compound	case	functional	remark	result
amorphous InGaZnO4 of low density (4.75 g/cm³)	O atom (neighbours Zn at 1.89 Å (which has 3 O), Zn at 1.89 Å (4 O), In at 2.11 Å (4 O); 4.36 Å from the defect) at an O vacancy holding one H (charge 0; as H on metal; the missing O was bonded to 3 In; nearest metals In at 2.2 Å, In at 2.3 Å, In at 2.4 Å, Zn at 3.2 Å and In at 3.7 Å)	r²SCAN	a learned potential made the glass; it may ionize in a larger cell; this form is never the stable one in HSE06	s-like net spin within the atom's PAW radius 0.004 electrons; p-orbital spin population in the atom's PAW sphere 0.036 electrons
amorphous In-Ga-Zn oxide (In:Ga:Zn = 1:1:4)	In atom (neighbours O at 2.13, 2.22, 2.22 and 2.25 Å; H at 1.95 Å; nearest metal Zn at 3.15 Å; 1.95 Å from the defect) at an O vacancy with one H 3.6 Å away (charge 0; as H on metal; the missing O was bonded to 2 In and 2 Zn; the metals nearest to the vacant site are In at 1.9 Å, In at 2.2 Å, Zn at 2.3 Å, Zn at 2.5 Å and In at 3.5 Å)	r²SCAN	a learned potential made the glass; it may ionize in a larger cell; this form is never the stable one in HSE06	s-like net spin within the atom's PAW radius 0.033 electrons; p-orbital spin population in the atom's PAW sphere 0.043 electrons; spin-up minus spin-down d occupation in the atom's PAW sphere 0.008 electrons